Simulation summary

crystal, space group, case, functional, remark, result
In3Se4, No. 166, -, DFT (LDA), -, density of states within about 0.4 eV of the Fermi energy 0.206 states/eV per atom
ZrIn3, No. 139, "neutral hydrogen interstitial (H_i), 36-atom host supercell", hybrid DFT (HSE06), -, density of states within about 0.4 eV of the Fermi energy 0.273 states/eV per atom
CoGa4Al, I4/mcm, -, hybrid DFT (HSE06), -, density of states within about 0.4 eV of the Fermi energy 0.304 states/eV per atom
Ti7WSn2C4P2, No. 39, dopants far apart, rev-vdW-DF2, -, density of states within about 0.4 eV of the Fermi energy 0.445 states/eV per atom
PdIn, No. 12, -, HISS, -, density of states within about 0.4 eV of the Fermi energy 0.292 states/eV per atom
xifengite (Fe5Si3), -, "substitutional lithium on the silicon site (Li_Si), sublattice concentration 1/12", DFT (r2SCAN), -, density of states within about 0.4 eV of the Fermi energy 0.660 states/eV per atom; spin polarization near E_F -60.17 %; total spin moment per cell 40.55 μB; maximum local spin moment 2.829 μB
Pt4NiCuAl9, Cm, -, DFT (r2SCAN), -, density of states within about 0.4 eV of the Fermi energy 0.446 states/eV per atom
ZrNiBi, No. 51, -, vdW-DF2, -, density of states within about 0.4 eV of the Fermi energy 0.705 states/eV per atom
Pt2Sn3, No. 194, "substitutional gallium on the tin site (Ga_Sn) (10-fold site), with 16.7% gallium", DFT (r2SCAN), -, density of states within about 0.4 eV of the Fermi energy 0.287 states/eV per atom
linzhiite (iron disilicide), -, -, OFR2, -, density of states within about 0.4 eV of the Fermi energy 0.409 states/eV per atom
Ti3Ag3S8, No. 166, "neutral titanium interstitial (Ti_i), 28-atom host supercell", BLYP, "doubtful: the cells may differ in a second way, such as a distortion that only some of them made, so their differences needn't come from the stated change", density of states within about 0.4 eV of the Fermi energy 0.483 states/eV per atom
Nb12MoAl3, No. 47, -, DFT (r2SCAN), -, density of states within about 0.4 eV of the Fermi energy 0.944 states/eV per atom
Ti4N2AsSb, No. 187, "substitutional selenium on the nitrogen site (Se_N), sublattice concentration 1/8", LDA (VWN), -, density of states within about 0.4 eV of the Fermi energy 0.536 states/eV per atom
Ru6CoAg, P4/mmm, "Au substituting for Co, 1 in 4", DFT (r2SCAN), -, density of states within about 0.4 eV of the Fermi energy 1.285 states/eV per atom
ordered Ta2CSe1.5S0.5, No. 6, -, rVV10, -, density of states within about 0.4 eV of the Fermi energy 0.239 states/eV per atom; excess enthalpy over a mechanical mixture of R-3m Ta2CS2 and R-3m Ta2CSe2 -0.056 meV per atom
HfSe3, P21/m, "Mg substituting for Hf, 1 in 8", hybrid DFT (HSE06), -, density of states within about 0.4 eV of the Fermi energy 0.251 states/eV per atom
MgScCuZn, No. 216, "neutral magnesium antisite on the copper site (Mg_Cu), 32-atom host supercell", DFT (r2SCAN), -, density of states within about 0.4 eV of the Fermi energy 0.447 states/eV per atom
Ba3Sr4, No. 139, -, r²SCAN+SOC, -, density of states within about 0.4 eV of the Fermi energy 1.424 states/eV per atom
BaMg2, No. 194, "substitutional lanthanum on the barium site (La_Ba), sublattice concentration 1/12", DFT (r2SCAN), -, density of states within about 0.4 eV of the Fermi energy 0.789 states/eV per atom
Cr3FeCo4, No. 42, -, DFT (r2SCAN), -, density of states within about 0.4 eV of the Fermi energy 0.976 states/eV per atom
BaPdGeSi2, No. 107, "substitutional arsenic on the germanium site (As_Ge), sublattice concentration 1/5", DFT (r2SCAN), -, density of states within about 0.4 eV of the Fermi energy 0.320 states/eV per atom
Ni12AlSi3, P4/mmm, -, hybrid DFT (HSE06), -, density of states within about 0.4 eV of the Fermi energy 0.537 states/eV per atom
SrMg4La, No. 216, -, hybrid DFT (HSE06), -, density of states within about 0.4 eV of the Fermi energy 0.663 states/eV per atom
WIr2Co, No. 38, "substitutional manganese on the iridium site (Mn_Ir) (site 3 of 3), sublattice concentration 1/16", DFT (r2SCAN), doubtful, density of states within about 0.4 eV of the Fermi energy 0.504 states/eV per atom; spin polarization near E_F 7.94 %; total spin moment per cell 8.17 μB; maximum local spin moment 1.378 μB